DFT results

HSE06 predicts that B4 MgSe (-4.5% biaxial strain in the (10-10) plane, other dimensions held) has an avg. NN distance rNN of 2.499 angstrom, a distance from magnesium to the closest atom in its first coordination shell of 2.499 angstrom and a maximum first-shell bond length around magnesium of 2.509 angstrom.
HSE06 predicts that BaHgSbH [P4/nmm, no. 129] has a N(E) within ~0.2 eV of EF of 0.136 states/eV per atom, an elastic stiffness c11 of 75.36 GPa, an elastic stiffness c12 of 23.08 GPa, an elastic stiffness c13 of 25.36 GPa, an elastic stiffness c33 of 36.01 GPa and an elastic stiffness c44 of -13.35 GPa.